Calculations on TaFeP (tantalum iron phosphide) (Pnma) with WC (remark: doubtful: it includes the strain energy of another functional's geometry) yield a formation enthalpy of -0.9 eV atom⁻¹.
With r2SCAN, we obtain for B2 NiMn (Pm-3m) a formation enthalpy of -0.3 eV atom⁻¹.